{"compound": "cell of 16 MgO formula units in the NaCl structure with 4 Be substituting for Mg", "system": "single quasirandom P1 structure, (111) thin film at a biaxial misfit strain of +1%, pseudocubic lattice parameters a ≤ b ≤ c", "method": "PBEsol", "remark": "not checked against measurements; for one orientation of the dopants", "lattice constant a [Å]": 4.187, "lattice constant b [Å]": 4.195, "lattice constant c [Å]": 4.219, "volume per formula unit [Å³]": 18.50, "largest deviation of a cell angle from 90° [degrees]": 2.0}
{"compound": "clean Si0.5Ge0.5(100)-p(2×2) with buckled dimers", "system": "surface Si atom (bonded to 2 Si and Ge; 0.9 Å below the surface's top heavy atom)", "method": "r2SCAN on r2SCAN+rVV10 geometries", "remark": "one random arrangement of the alloy; less sure, as electrons probably drifted into a level that the hole pulls down", "Bader charge of Si (with the core hole, counting its charge) [e]": -0.97}
{"compound": "α-cristobalite SiO2(101) with 4.9 single silanols per nm²", "system": "etch step (*O)3TiF + H2O(g) → (*O)2TiF(OH)···*OH (H2O adding across the Ti-O back bond; Ti in place of the reacting Si atom), 1.63 nm² cell", "method": "RPBE//r2SCAN+rVV10", "remark": "not checked against measurements", "adsorption energy before reaction (negative if bound) [eV]": -0.02, "reaction energy (from the separated reactants to the product) [eV]": 0.42, "reaction energy (from the separated reactants to the product, at the best site found) [eV]": 0.14}
{"compound": "ReNbSi", "space_group": "#189", "system": "structure optimized with r2SCAN", "method": "r2SCAN + SOC + Boltzmann transport with a constant mean free path", "remark": "not checked against measurements", "transverse orbital magnetoresistance Δρ/ρ (averaged over three axes, with field times mean free path at 100 T nm) [%]": 1.8, "transverse orbital magnetoresistance Δρ/ρ (averaged over three axes, with field times mean free path at 1000 T nm) [%]": 50, "longitudinal orbital magnetoresistance Δρ/ρ (averaged over three axes, with field times mean free path at 100 T nm) [%]": 0.85, "longitudinal orbital magnetoresistance Δρ/ρ (averaged over three axes, with field times mean free path at 1000 T nm) [%]": 19}
{"compound": "an O vacancy near the interface of amorphous Al2O3 on amorphous InGa3Zn2O8", "system": "1.1 Å into the amorphous InGa3Zn2O8 from interface 1, total charge +2, reaction: H in the O vacancy + H on a nearby anion → the vacancy + H2", "method": "HISS + transition-state theory with a kT/h prefactor", "remark": "one path at one site in one model; the reactants have a lower arrangement; not checked against measurements", "log10 of the zero-point-corrected forward rate per second (at 125 °C)": -1.5, "log10 of the zero-point-corrected forward rate per second (at 400 °C)": 4.6}
{"compound": "gas-phase reaction Ga(OEt)3 + H2O → Ga(OH)(OEt)2 + EtOH", "method": "transition-state theory on ωB97M-V//PBE0-D3(BJ)", "remark": "not checked against measurements; the saddle lies below the separated products; the reactants first form a complex; the barrier from the reactants' complex may be much higher", "log10 of the rate per molecule in s⁻¹ under 100 Pa of the co-reactant (200 °C)": 6.0, "log10 of the rate per molecule in s⁻¹ under 100 Pa of the co-reactant (300 °C)": 5.4, "log10 of the rate per molecule in s⁻¹ under 100 Pa of the co-reactant (400 °C)": 5.0}
{"compound": "electron-impact production of Cl⁺ from gaseous CoCl with neutral Co and 2 free electrons in the final state", "method": "CCSD(T)//ωB97X-D3(BJ)", "remark": "not checked against measurements; spin-contaminated", "thermochemical threshold energy at 0 K [eV]": 16.85}
{"compound": "wurtzite-type AlN with lanthanum substituted on 33.3% of the cation sites", "system": "zero stress, single Al32La16N48 SQS, monodomain state", "method": "LDA", "remark": "not checked against measurements", "piezoelectric constant e33 [C/m²]": 1.36, "piezoelectric constant e31 [C/m²]": -0.89, "piezoelectric constant e15 [C/m²]": -0.91, "piezoelectric constant e31,f of a clamped film [C/m²]": -1.50}
{"compound": "decomposition of surface-bound CH3OH to surface-bound CH2OH and H on Mo(110) with 10.7 coadsorbed F atoms per nm²", "system": "slab area 1.12 × 10⁻¹⁴ cm² per cell", "method": "harmonic transition-state theory on rev-vdW-DF2", "remark": "this method missed its lab check on clean surfaces' barriers; the layer has a lower arrangement that the search missed; the barrier may be too high, as the path starts above the reactants' lowest state; counts from the reactant's rearranged layer; the top may be too high, as its layer is in a higher form than the reactant's; any barrier to entering the layer is left out", "log10 of the reaction probability per collision from the gas (300 °C, if the layer doesn't block it)": -4.9}
{"compound": "the gas-phase dissociation AlMe3(CO) → AlMe3 + CO", "method": "r2SCAN-D4//ωB97X-D3(BJ)", "remark": "not checked against measurements", "bond dissociation energy at 0 K [eV]": 0.37}
{"compound": "zinc-blende GaSb", "space_group": "F-43m", "system": "interstitial Si", "method": "HSE06", "remark": "a lower state may be missing; this method missed its lab check", "highest stable charge [e]": 2, "lowest stable charge [e]": 0.00}
{"compound": "atomic F adsorbed on bare TiN(111), ending in Ti", "system": "adsorbate loading of 1.08 per nm²", "method": "vdW-DF2", "remark": "the same calculation in r2SCAN+rVV10 missed its lab check", "adsorption energy (negative if bound) [eV]": -6.46, "adsorption energy (against half a free F2 molecule) [eV]": -5.54}